Computed values

At the optB88-vdW level, Ca3CuGa3Sn2 (P-62m, hexagonal) shows a density of electronic states g(E) within roughly 0.4 eV on either side of the Fermi level of 0.341 states/eV per atom.

At the GGA-PBEsol level, In incorporated on the Pt sublattice (In_Pt) in MoPt2-type Pt2W (10% In) shows a density of electronic states g(E) within roughly 0.4 eV on either side of the Fermi level of 0.551 states/eV per atom.

According to r2SCAN+D3(BJ), GaS (Cm, monoclinic) has a lattice constant a of 6.198 Å, a lattice constant b of 3.580 Å, a cell length c of 8.026 Å, a ρ_calc of 3.928 g/cc, an average nearest-neighbor distance of 2.326 Å and an average distance between S and its 3 nearest neighbours of 2.326 Å. In the lab, GaS (P63/mmc) shows a density of 3.864 g/cm³.

At the PET-OMat-S (machine-learned potential) level, H4In4K3RbSb4 (R3m, rhombohedral) shows a bulk modulus B of 20 GPa.

At the HSE level, the (11-20) facet of Br6Cs2IrLi (P-3m1, trigonal) (14.9 Å film) shows a VBM depth below vacuum of 6.11 eV.

At the r2SCAN+SOC level, the (010) facet of Al5HfRh6 (Cmmm, orthorhombic) (12.6 Å film) shows a density of electronic states g(E) within roughly 0.2 eV on either side of the Fermi level of 0.413 states/eV per atom.

According to r²SCAN, TiPd3Zn2 (P4/mmm) has a lattice constant a of 2.879 Å and a cell length c of 10.44 Å.

According to GGA-PBEsol, the neutral Ni vacancy (V_Ni) (next to 2 Fe, 8 Ni and 2 Pt) in FeNi12Pt3 (I4/mmm, tetragonal) (32-atom cell, from the pure elements) has a formation energy E_f of 1.67 eV.

According to optB88-vdW, the neutral Te vacancy (V_Te) in Al2Mg2Se3Te2 (P-3m1, trigonal) (63-atom cell, from the pure elements) (remark: doubtful: it includes the strain energy of another functional's geometry) has a formation energy E_f of 2.59 eV.

According to r²SCAN, the neutral Cl vacancy (V_Cl) in Cl2FrK (R-3m, rhombohedral) (28-atom cell) has a calculated widest DOS gap near the Fermi level EF of 4.236 eV and a calculated E_gap (HOMO-LUMO) of 0.231 eV.

According to r²SCAN, a neutral Sn antisite on the Si site (Sn_Si) (site 2 of 9) in Si9Sn7 (Cm, monoclinic) (48-atom cell) has an average displacement of first-nearest-neighbor atoms away from the defect site of 0.164 Å and a maximum atomic displacement in the host lattice of 0.166 Å.

According to vdW-DF2, a neutral interstitial Cu atom (Cu_i) in Br2Hg (P-3m1, trigonal) (27-atom cell) (remark: doubtful: the moment doesn't fit the electron count, so bands are partly filled on this k-mesh) has a M_tot per cell of 0.735 μB and a maximum local spin moment of 0.191 μB.

At the r²SCAN level, Pt incorporated on the Nb sublattice (Pt_Nb) in D022 Al3Nb (1 in 9) shows a substitution energy of 0.76 eV.

According to r²SCAN, the neutral Ag vacancy (V_Ag) in AgS2 (Pa-3, cubic) (24-atom cell, S-rich) has a formation energy E_f of 0.63 eV.

According to LDA+SOC, BeHgS2 (R3m) has a CBM effective mass of 0.13 m0.

At the PET-OMat-S (machine-learned potential) level, I3Rb (Pnma, orthorhombic) shows an average volume per atom of 49.0 Å^3/atom.

According to HSE06+D3(BJ), Mo incorporated on the Si sublattice (Mo_Si) in orthorhombic Se2Si (1 in 12) (remark: doubtful: it includes the strain energy of another functional's geometry) has a substitution energy of 2.04 eV.

At the PET-OMat-S (machine-learned potential) level, AlC2MgV4 (P-6m2, hexagonal) shows an E_f of -0.41 eV/atom.

At the r²SCAN level, the neutral S vacancy (V_S) (site 5 of 8) in CaS4Sb2 (P1, triclinic) (28-atom cell, from the pure elements) (remark: doubtful: it includes the strain energy of another functional's geometry) shows a formation energy E_f of 0.87 eV.

At the r2SCAN+SOC level, F6SrTi (R-3m, rhombohedral) shows a CBM effective mass of 5.19 m0.

At the DFT-LDA level, Pb incorporated on the Ti sublattice (Pb_Ti) in AlCTi3 (R-3m, rhombohedral) (1 in 21) (remark: doubtful: it includes the strain energy of another functional's geometry) shows a substitution energy of 4.68 eV.

According to GGA-PBEsol, Pb substituting for Sb in Sc4CSb2 (I4/mmm) (1 in 10) has a substitution energy of 0.80 eV.

At the GGA-PBEsol level, the (110) surface of In2GaSb3 (C2/m) (8.6 Å film) shows a surface energy γ of 0.56 J m-2.

According to HSE, the (100) facet of Cs3O4Ta (I-42m, tetragonal) (9.2 Å film) has a VBM depth below vacuum of 5.16 eV.

According to HSE06+D3(BJ), a neutral In vacancy (site 1 of 3) in InTe (C2/m) (36-atom cell) (remark: doubtful) has a M_tot per cell of 1 μB.

According to r2SCAN+SOC, BiFrZn (P-6m2, hexagonal) (remark: doubtful: it includes the strain energy of another functional's geometry) has an E_f of -0.34 eV/atom.

According to DFT-LDA, Cd incorporated on the Al sublattice (Cd_Al) in AlAsInP (I212121, orthorhombic) (1 in 8) (remark: doubtful: it includes the strain energy of another functional's geometry) has a substitution energy of 1.76 eV.

According to HISS, the (100) facet of AsMnO8Y2 (I-4m2, tetragonal) (10.6 Å film) has a calculated band-gap energy of 3.78 eV.

At the HSEsol level, the neutral Sb vacancy (V_Sb) in Au4BiInSb2 (I4/mmm, tetragonal) (32-atom cell) shows a density of electronic states g(E) within roughly 0.4 eV on either side of the Fermi level of 0.399 states/eV per atom.

At the GGA-PBEsol level, the neutral Pd vacancy (Vac_Pd) (site 2 of 5) in MgPd14V (P4/mmm, tetragonal) (32-atom cell) shows an average displacement of first-nearest-neighbor atoms away from the defect site of -0.029 Å and a maximum atomic displacement in the host lattice of 0.041 Å.

According to DFT-LDA, the neutral S vacancy (V_S) in CdMgSTe (Pmm2, orthorhombic) (32-atom cell, from the pure elements) has a formation energy E_f of 3.29 eV.

According to PBEsol+DMFT, S incorporated on the O sublattice (S_O) (site 3 of 3) in Ca2NiO6W (P21/c, monoclinic) (1 in 24) has a largest paramagnetic-state d-shell local moment at long times of 1.870 μB and an instantaneous d-shell moment (maximum over sites) of 1.911 μB.